1. CGa4Cl6O (No. 160), P = 1 GPa: DD-r2SCANH+SOC theoretical band gap 4.68 eV
2. dimanganese phosphide (Mn2P) (No. 194): r2SCAN elastic constant C33 465.5 GPa, elastic constant C44 120.0 GPa, Poisson's ratio (Hill average) 0.294, longitudinal speed of sound in a polycrystal 7.292 km/s, transverse speed of sound in a polycrystal 3.937 km/s, elastic Debye temperature 584.0 K